First-principles data

| formula | symmetry | method | remark | E_form [eV per atom] |
|---|---|---|---|---|
| Hg₂ZnS₂Se | I4mm, tetragonal | OFR2 | - | -0.21 |
| Ti₅Ir | C2/m, monoclinic | r2SCAN | - | -0.38 |
| Cu₇AgIn | Imm2, orthorhombic | BLYP | doubtful: it includes the strain energy of another functional's geometry | 0.12 |
| InGa₆Sb₇ | R3, rhombohedral | MACE-MPA-0+D3(BJ) (machine-learned potential) | - | -0.10 |
| SnGe₅Se₆ | P2/m, monoclinic | PET-OMat-S (machine-learned potential) | - | -0.24 |
| Rh₄CuAl₅ | P4/mmm, tetragonal | rSCAN | doubtful: it includes the strain energy of another functional's geometry | -0.95 |
| Ti₃SiC | Cmcm, orthorhombic | optPBE-vdW | - | -0.82 |
| Hf₃Nb₂N₅ | C2/m, monoclinic | r2SCAN | - | -1.71 |
| FeCoNi₄ | Pmmm, orthorhombic | MACE-MPA-0 (machine-learned potential) | - | -0.03 |
| Cr₄Zn₂CAs | P3̄m1, trigonal | TM | doubtful: it includes the strain energy of another functional's geometry | 0.15 |
| ZnSn2O3 | P4mm | LDA | doubtful: it includes the strain energy of another functional's geometry | -1.39 |
| NbVSSe3 | P3m1 | rev-vdW-DF2 | - | -0.86 |